Computed values

1. ScAl3O6 (P-3m1), -2% biaxial strain in the (0001) plane: rigid-ion Morse (force field) energy relative to the unstrained cell 10.51 meV/atom, mean in-plane stress, positive in tension -9.168 GPa
2. RbCuScN2 (P-4m2), +1% axial strain in the [100] direction: SevenNet-l3i5 (machine-learned potential) energy relative to the unstrained cell 0.440 meV/atom, uniaxial stress, positive in tension 0.737 GPa
3. HfVO4 (Cmmm), -3% (001) biaxial strain: PBEsol (remark: doubtful) energy relative to the unstrained cell 22.84 meV/atom
4. FePd2Pt (Pmmm), uniaxially strained by +1.6% along [010], zero transverse strain: EAM (force field) energy relative to the unstrained cell 3.159 meV/atom, uniaxial stress, positive in tension 4.507 GPa
5. Ti2NbN3 (P-3m1), -1.2% biaxial strain in the (0001) plane: SevenNet-0 (machine-learned potential) energy relative to the unstrained cell 2.762 meV/atom, mean in-plane stress, positive in tension -3.728 GPa
6. AgCuCl2 (P3m1), +1.2% (0001) biaxial strain: MACE-MPA-0+D3(BJ) (machine-learned potential) energy relative to the unstrained cell 0.513 meV/atom, mean in-plane stress, positive in tension 0.317 GPa
7. ordered Hg0.5Zn0.5Te (P-4m2), +3% (110) biaxial strain: Stillinger-Weber (force field) energy relative to the unstrained cell 9.515 meV/atom, mean in-plane stress, positive in tension 1.650 GPa
8. CaZn4Cu (Cmmm), +1.5% biaxial strain in the (001) plane, other dimensions held: PET-MAD-S 1.6 (machine-learned potential) energy relative to the unstrained cell 3.462 meV/atom, mean in-plane stress, positive in tension 2.163 GPa
9. CuPt-ordered InP0.5As0.5, +2% (0001) biaxial strain: GFN1-xTB (tight binding) energy relative to the unstrained cell 6.575 meV/atom, mean in-plane stress, positive in tension 1.925 GPa
10. LiPt2Sn (P63/mmc), +0.75% (0001) biaxial strain: MACE-MPA-0 (machine-learned potential) energy relative to the unstrained cell 1.238 meV/atom, mean in-plane stress, positive in tension 1.455 GPa
11. CaPb3I8, ultrathin sheet, biaxial in-plane strain ε = +3%: PBE energy relative to the unstrained cell 6.411 meV/atom, mean in-plane stress, positive in tension 0.519 N/m
12. YGaAl4N6 (Cm), +1.5% (100) biaxial strain: MACE-MPA-0 (machine-learned potential) energy relative to the unstrained cell 4.761 meV/atom, mean in-plane stress, positive in tension 4.184 GPa
13. Pb6SSe2Te3 (C2/m), +3.6% (001) biaxial strain: PET-OMAD-S (machine-learned potential) energy relative to the unstrained cell 10.75 meV/atom, mean in-plane stress, positive in tension 1.602 GPa
14. Sr2MgB2O6 (C2/m), -0.75% (010) biaxial strain: MACE-MPA-0 (machine-learned potential) energy relative to the unstrained cell 0.846 meV/atom, mean in-plane stress, positive in tension -1.589 GPa
15. ScLuAl2O6 (P-3m1), +2.25% [0001]/[1-100] shear strain: PBE energy relative to the unstrained cell 2.334 meV/atom, shear stress 3.044 GPa
16. Al3InP4 (P-43m), -0.5% biaxial strain in the (001) plane: SevenNet-l3i5 (machine-learned potential) energy relative to the unstrained cell 0.361 meV/atom, mean in-plane stress, positive in tension -0.527 GPa
17. ordered Zn2Ge0.5Si0.5O4 (I-4), +3% axial strain in the [100] direction: rigid-ion Morse (force field) energy relative to the unstrained cell 2.142 meV/atom, uniaxial stress, positive in tension 2.018 GPa
18. InGaSb2 (P3m1), -1% biaxial strain in the (0001) plane: PET-OMat-S+D3(BJ) (machine-learned potential) energy relative to the unstrained cell 1.886 meV/atom, mean in-plane stress, positive in tension -0.987 GPa
19. Cs3Cu8Se6 (C2/m), +1% (001) biaxial strain: PBEsol energy relative to the unstrained cell 0.991 meV/atom, mean in-plane stress, positive in tension 0.869 GPa
20. ordered Mg0.5Zn0.5Se (P63mc), +3.6% (0001) biaxial strain: PET-MAD-S 1.6 (machine-learned potential) energy relative to the unstrained cell 18.71 meV/atom, mean in-plane stress, positive in tension 3.235 GPa
21. ordered Cd0.75Zn0.25Se (P3m1), +1.5% [11-20]/[1-100] shear strain: PET-OMAD-S+D3(BJ) (machine-learned potential) energy relative to the unstrained cell 0.251 meV/atom, shear stress 0.207 GPa
22. GeSi5N8 (R-3m), +1.6% biaxial strain in the (0001) plane: GFN1-xTB (tight binding) energy relative to the unstrained cell 7.702 meV/atom, mean in-plane stress, positive in tension 8.129 GPa
23. TiSi2O6 (C2), +0.75% (001) biaxial strain: rigid-ion Morse (force field) energy relative to the unstrained cell 0.345 meV/atom, mean in-plane stress, positive in tension 0.504 GPa
24. ordered Zr0.25Ti0.75O2 (Cm), -2% (100) biaxial strain: GFN1-xTB (tight binding) energy relative to the unstrained cell 6.121 meV/atom, mean in-plane stress, positive in tension -4.390 GPa